When N on the O site (N_O) in monoclinic zirconium(IV) oxide (P21/c, No. 14) (O site surrounded by 3 Zr atoms averaging 2.09 Å away, m_tot(q = +2) = 1 μB, m_tot(q = +1) = 0 μB, q = +1 not in its ground-state configuration) is calculated with HISS (remark: it has rearranged away from the named sites; one charge is never the lowest (negative U); such values missed their lab check), the vertical emission energy if radiative (electron capture at charge +2) is 1.96 eV and the vertical photoionization energy (electron release from charge +1) is 5.14 eV.
We ran DD-r2SCAN on a vacancy of C next to interstitial H in C (Fd-3m) (net spin 0 μB at charge +1 and 1 μB at charge 0) (remark: may be a broken-symmetry spin state; such values missed their lab check) and found that its vertical emission energy if radiative (electron capture at charge +1) is 4.97 eV, its vertical photoionization energy (electron release from charge 0) is 5.25 eV, its vertical emission energy if radiative (hole capture at charge 0) is 0.33 eV and its vertical photoionization energy (hole release from charge +1) is 0.62 eV.
We ran HISS on Re on the In site (Re_In) in c-diindium trioxide (In site surrounded by 6 O atoms averaging 2.18 Å away, m_tot(q = +2) = 2 μB, m_tot(q = +1) = 3 μB, q = +2 not in its ground-state configuration) (remark: such values missed their lab check) and found that its vertical emission energy if radiative (electron capture at charge +2) is 0.37 eV and its vertical photoionization energy (electron release from charge +1) is 2.47 eV.
When La on Al's site in alpha-Al2O3 (R-3c) (net spin 1 μB at charge +1 and 0 μB at charge 0) is calculated with r2SCAN meta-GGA (remark: such energies were too low in their lab check), the vertical emission energy if radiative (electron capture at charge +1) is 6.14 eV and the vertical photoionization energy (hole release from charge +1) is 1.01 eV.